| Crystal | Case | Theory | Remark | log10 of the reverse rate constant in s⁻¹ at 300 °C, per site at unit coverages |
|---|---|---|---|---|
| Al(acac)I* + I* formation from Al(acac)I2* at the Al/Co-terminated (110) facet of CoAl | acac: acetylacetonate | harmonic transition-state theory on optB88-vdW//rev-vdW-DF2 | the same calculation in rev-vdW-DF2 missed its lab check on barriers; a pose with a barely broken bond is lower; the barrier may be far too high, as the path may not begin at the reactant's lowest pose | 1.9 |